Computed values

Zn2Ta in P63/mmc, No. 194 by r2SCAN (remark: metallic, and in good metals electrons carry most of the heat) → Pugh's ratio B/G 1.61, vl 5.10 km/s, shear-wave speed cs 2.97 km/s, average sound velocity 3.30 km/s, θ_Debye 402 K, minimum lattice thermal conductivity κ_min 1.0 W/(m·K)
NiPrGe2 in Cmcm, No. 63 by r2SCAN → modulus of elasticity in shear 55.4 GPa, elastic modulus (E) 141 GPa, Poisson coefficient 0.27, D_calc 7.61 g/cm^3, bulk modulus 104 GPa, universal anisotropy 0.17
Li4CoCr3O8 in P2/m by r2SCAN+U → total magnetic moment per atom 0.00 μB per atom
CaMg3Si4O12 in C2 by r2SCAN → density of states effective mass for electrons 0.47 m_0, NC (300 K) 8e+18 per cm³, CB1–CB2 separation 2.34 eV, effective mass of a hole (m*h) 4.8 m_0, density of states effective mass of holes 9.9 m_0, effective density of states in the valence band at 300 K 7.8e+20 per cm³
SnInRu2 in P4/mmm, No. 123 by r2SCAN → real dielectric function ε1(633 nm) 8.9, ε″(633 nm) 19
SrCaN4 in C2 by r2SCAN → modulus of elasticity in shear 36.0 GPa, elastic modulus (E) 91.9 GPa, Poisson coefficient 0.28, D_calc 3.59 g/cm^3, bulk modulus 67.9 GPa, universal anisotropy 0.83
C17H16N2 in P-1, No. 2 by r2SCAN+rVV10 shifted to the HSE06 gap → long-wavelength limit of the optical refractive index n∞ 1.80, ion-clamped dielectric constant 3.23, real refractive index (589 nm) 1.85, Δn (long-wavelength limit) 0.258, birefringence Δn at 589 nm 0.305, Vd 19
InTi in Pnma, No. 62 by r2SCAN → Ti–In nearest-neighbor distance 2.88 Å
Na4Pd3O8 in R-3m by r2SCAN → r2SCAN-calculated gap in the absence of spin-orbit effects 1.11 eV
BiSmBa2O6 in R-3, No. 148 by r2SCAN → average volume per atom 16.4 A^3/atom
C3H5N7O2 in Cc, No. 9 by r2SCAN+rVV10 → average QTAIM atomic volume of C 6.9 Å^3, average QTAIM atomic volume of H 2.9 Å^3, average QTAIM atomic volume of O 14.2 Å^3, average QTAIM atomic volume of N 13.1 Å^3
Al2MnTe4 in P-42m, No. 111 by r2SCAN+rVV10 shifted to the HSE06 gap → n⊥c (λ = 589 nm) 2.87, c-axis refractive index at 589 nm 2.91
KZnSeF in P63mc by HSE06 → theoretical Eg (direct) 3.16 eV, bandgap calculated with spin–orbit coupling (SOC) 3.03 eV, theoretical direct gap Eg,dir with spin-orbit coupling included 3.03 eV
Pd4EuNa in F-43m, No. 216 by r2SCAN → n(Eu 5d) per atom summed over filled states 1.6, normalized first moment of the occupied Eu 5d projected density of states about EF -2.47 eV, n(Eu 4f) per atom summed over filled states 6.7, normalized first moment of the occupied Eu 4f projected density of states about EF -0.23 eV, n(Pd 4d) per atom summed over filled states 9.3, normalized first moment of the occupied Pd 4d projected density of states about EF -2.56 eV
Pb7Y2Ce in Cmmm, No. 65 by r2SCAN → 5d-projected local density of states at the Fermi level per eV per cerium atom 0.36, 4f-projected local density of states at the Fermi level per eV per cerium atom 0.89, 4d-projected local density of states at the Fermi level per eV per yttrium atom 0.60, 6s-projected local density of states at the Fermi level per eV per lead atom 0.054, 6p-projected local density of states at the Fermi level per eV per lead atom 0.37
Sn5Rb6I6F10 in C2/m, No. 12 by r2SCAN+rVV10 → E_above_hull 0.0 meV/atom, crystal binding energy relative to isolated atoms 3.63 eV per atom, D_calc 4.46 g/cm^3, formation energy per atom including spin-orbit coupling -2.139 eV per atom
AlMnCr4 in P4/mmm, No. 123 by r2SCAN → spontaneous magnetization 0.57 T, spin polarization P at the Fermi energy 47 %
Mn2LuSi2 in I4/mmm, No. 139 by r2SCAN → reflectance at 450 nm 47 %, reflectance at 550 nm 49 %, reflectance at 633 nm 51 %, reflectance at 650 nm 51 %
GaZn3Sc3 in Imm2, No. 44 by r2SCAN → total magnetic moment per atom 0.00 μB per atom
NiSr2O4 in Fd-3m, No. 227 by r2SCAN+U → O-site field-gradient asymmetry parameter 0.00, size of the O NMR quadrupolar coupling CQ 3.07 MHz, highest-frequency O NQR line 0.920 MHz
AlCuPdHf in F-43m, No. 216 by r2SCAN → average volume per atom 15.5 A^3/atom
Pt2LaBaSb2 in P-3m1, No. 164 by r2SCAN+rVV10 → L* value 66, CIELAB red-green coordinate a* 5, b* (CIELAB color) 9, CIELAB chroma C* 10
CuRuTi4 in P4/mmm, No. 123 by r2SCAN → reflectance at 450 nm 56 %, reflectance at 550 nm 57 %, reflectance at 633 nm 58 %, reflectance at 650 nm 58 %
NbS2I2 in P-1, No. 2 by HSE06 → theoretical bandgap 2.19 eV